compound & system & method & remark & result \\
\hline
Ta at the coincidence interface of Mo(110) with Ta-terminated WC-type TaN(0001) & solute at the most open of the Mo sites, 1.05 nm² of interface per solute, matching 15:14 surface unit cells, rotated 0.4°, TaN at 1.4% and -0.7% strain & r2SCAN & not checked against measurements; an idealized interface, with no sites tried inside the TaN & dopant or impurity segregation energy, bulk Mo substitutional site as zero (negative if trapped) 0.13 eV \\
gaseous Sn(NMe2)2 & name: bis(dimethylamido)tin & ωB97M-V//ωB97X-D3(BJ) & - & Sn 5p AO contribution to the excess-electron MO (optimized anion) 87 %; N 2p AO contribution to the excess-electron MO (optimized anion) 7 %; RMS radius of the excess-electron orbital in the relaxed anion 2.4 Å \\
gas-phase dissociation BH(NMe3) → B(NMe3) + H & - & r2SCAN-D4//ωB97X-D3(BJ) & not checked against measurements; a ground state's spin is unsure & bond dissociation energy D_0 3.45 eV \\
gaseous IrH2Cl2 & name: dichlorodihydridoiridium & CCSD(T)//ωB97X-D3(BJ) & not checked against measurements & first vertical ionization energy 9.51 eV; adiabatic ionization energy 9.36 eV; VEA 2.79 eV; EA_ad 3.04 eV; vertical electron detachment energy of the anion 3.21 eV \\
entrance-channel complex of the gas-phase ZrF$_4$ + CH$_3$ → ZrF$_3$ + CH$_3$F abstraction & multiplicity: doublet & PW6B95-D3(BJ)//ωB97X-D3(BJ) & not checked against measurements & enthalpy at 298 K with respect to the infinitely separated reactants -20.0 kJ mol⁻¹ \\
added chlorine atom in amorphous TaN & in one cell, at the most stable site, with nearby atoms Ta 2.37, Ta 2.46, Ta 2.55, N 2.64, N 2.68 Å away, without zero-point energy & PBEsol on rescaled r2SCAN geometries & not checked against measurements; the glass itself settled at a site, which makes this unsure; a most stable site has a host atom moved to another place, and a lower one may have been missed; a learned potential made the glass & dissolution energy per atom from gaseous Cl$_2$ at the most stable site -0.39 eV \\
Si$_{0.5}$Ge$_{0.5}$(100)-2×1 capped with one H per dimer atom & etch step (*Ge)2(*SiH)GeH + F2(g) → (*Ge)2GeHF + *SiHF (F2 breaking the Ge-Si dimer bond), surface area of 1.22 nm² per cell & ωB97M-V//r2SCAN+rVV10 & not checked against measurements; one random arrangement of the alloy & reaction energy from the separated reactants to the product -7.22 eV; best-site reaction energy, ΔE$_r$, with the separated reactants as the zero of energy -7.30 eV \\
Al(CH$_3$CH(CH$_2$)CH$_3$)/Al$_3$Sc(111) (Al/Sc-terminated) & - & RPBE//rev-vdW-DF2 & the same calculation in rev-vdW-DF2 missed its lab check & formation energy referenced to solid Al and gas-phase CH$_4$ and H$_2$ 2.89 eV \\
isolated neutral Se–Lu diatomic system & pair energy minus the sum of the isolated-atom energies, lowest state found & scalar-relativistic CCSD(T) & not checked against measurements & interaction potential at an internuclear distance of 0.35 Å 8348.7 eV; interaction potential at an internuclear distance of 0.6 Å 1522.7 eV; interaction potential at an internuclear distance of 0.7 Å 837.7 eV; interaction potential at an internuclear distance of 0.8 Å 492.0 eV; interaction potential at an internuclear distance of 0.9 Å 303.6 eV; interaction potential at an internuclear distance of 1 Å 191.6 eV \\
pristine monoclinic HfO$_2$($\bar{1}$11) & reaction Hf(OCH3)* + CH3OH(g) → Hf(OCH3)2* + H* (on O) at a top Hf atom (originally bonded to 6 O), surface area of 1.31 nm² per cell & rev-vdW-DF2//r2SCAN+rVV10 & not checked against measurements & reaction energy of the ligand's uptake -1.41 eV \\
a-InGaZnO (In:Ga:Zn = 2:1:3) & 11 O atoms (those within 4 Å of the defect) at interstitial H (charge -1; as H on metal; nearest metals Zn at 1.6 Å, Zn at 1.9 Å, Zn at 2.1 Å, Zn at 2.3 Å and Zn at 3.0 Å) & r2SCAN & not checked against measurements; a learned potential made the glass; usually not the lowest form at this charge; without the cell's charged background, about 0.2 eV higher per unit of positive charge & mean initial-state O 1s core-level shift (CLS) in binding energy vs. the same atoms without the defect -0.15 eV \\
the transition state for diffusion of F into the stepped Mo(321) surface & 1.8 F atoms/nm², between its most stable site up to 2.15 Å deep and that 2.15 to 4.3 Å deep & rev-vdW-DF2 & - & F vib. freq. (fixed host, lower of 2 modes ⊥ to path) 365 cm-1; frequency ν of the stiffer of the two F vibrations perpendicular to the diffusion path, host held fixed 585 cm-1 \\
MoO$_2$Br$_2$···SiH(NH$_2$)$_3$ precursor complex en route to MoH(O)(OSi(NH$_2$)$_3$)Br$_2$ in the gas phase & singlet; second reactant: a molecular model of a hydride on nitride; surface modeled: silicon nitride & r2SCAN-D4//ωB97X-D3(BJ) & not checked against measurements & enthalpy at 298 K with respect to the infinitely separated reactants -63.0 kJ mol⁻¹ \\
an N dangling bond (backed by three Ga) near the interface of Si3N4 on the polar faces of GaN & 0.8 Å into the GaN from interface 2, the N face, (000-1), of GaN against Si3N4, total charge 0, reaction: N-H + H′2 → N-H′ + HH′ & r2SCAN & one path at one site in one model; more than one step, with one saddle converged; not checked against measurements & E$_{TS}$ − [E(neutral passivated site) + E(H$_2$, gas)] 1.89 eV \\
Lu-doped layered hexagonal AlN (33.3% of cation sites, layers held flat) & wz (0001) in-plane lattice, ε$_∥$ = +2%, 1 SQS, Al$_{32}$Lu$_{16}$N$_{48}$ & PBEsol & not checked against measurements & lattice constant a 3.383 Å; lattice constant c 4.557 Å \\
ion-pair production in the gas phase (e + ZrOCl$_2$ → ZrCl$_2$⁺ + O⁻ + e) & - & B2GP-PLYP-D3(BJ)//ωB97X-D3(BJ) & not checked against measurements & thermochemical reaction threshold ΔE(0 K) 13.55 eV \\